According to HSE06 + SOC, CB electrons in strontium monofluorophosphate (SrPO₃F) (#14) has a Seebeck coefficient at 600 K (doping 1e+18 per cm³) of -489 μV/K, a Seebeck coefficient at 600 K (doping 1e+19 per cm³) of -294 μV/K and a Seebeck coefficient at 600 K (doping 1e+20 per cm³) of -121 μV/K.

According to r²SCAN + SOC, electrons in Ba6Y2W3O18 (R-3m) has a Seebeck coefficient at 600 K (doping 1e+18 per cm³) of -752 μV/K, a Seebeck coefficient at 600 K (doping 1e+19 per cm³) of -553 μV/K, a Seebeck coefficient at 600 K (doping 1e+20 per cm³) of -354 μV/K and a Seebeck coefficient at 600 K (doping 1e+21 per cm³) of -150 μV/K.

According to HSE06 + SOC, CB electrons in BaZnCr₂O₈ (#148) (remark: The electrons are so heavy that they may hop rather than move in bands, which the calculation assumes) has a Seebeck coefficient at 600 K (doping 1e+18 per cm³) of -807 μV/K, a Seebeck coefficient at 600 K (doping 1e+19 per cm³) of -609 μV/K, a Seebeck coefficient at 600 K (doping 1e+20 per cm³) of -410 μV/K and a Seebeck coefficient at 600 K (doping 1e+21 per cm³) of -212 μV/K.

According to HSE06, positive charge carriers (holes) in HoPtBi (#216) has a Seebeck coefficient at 600 K (doping 1e+18 per cm³) of 53 μV/K, a Seebeck coefficient at 600 K (doping 1e+19 per cm³) of 108 μV/K, a Seebeck coefficient at 600 K (doping 1e+20 per cm³) of 135 μV/K and a Seebeck coefficient at 600 K (doping 1e+21 per cm³) of 42 μV/K.